First-principles data

[r2SCAN ΔSCF on r2SCAN+rVV10 geometries] hydroxylated wurtzite ZnO(0001), with 5.6 bridging OH per nm², Br atom (in Br3Sn; bonded to Sn) of the adsorbed product of the step O-H* + SnBr4 → O-SnBr3* + HBr, coverage 0.92 per nm² (remark: not checked against measurements; the slab has an unscreened polarization field; the product may have lower forms; less sure, as electrons probably drifted into a level that the hole pulls down): chemical shift ΔEb of the bromine 3d5/2 binding energy relative to bromine bonded to tin in SnBr₄ vapour = -3.51 eV, final-state term of ΔBE(Br 3d5/2) vs. gas-phase SnBr₄ (reference Br bonded to Sn) = -1.20 eV
[HSE06 ΔSCF on r2SCAN+rVV10 geometries] low-cristobalite SiO₂(101) covered with OCH₃ at an areal density of 4.9 nm⁻², Br atom (bonded to C of the surface; accepting an H bond from O) of reacted HBr (split into CH3Br (with CH3 from the slab, with no bond to the surface) and H (on O)), 0.61 nm⁻² coverage (remark: not checked against measurements; other products may be lower): chemical shift ΔEb of the bromine 3d5/2 binding energy relative to bromine bonded to hydrogen in HBr vapour = -1.95 eV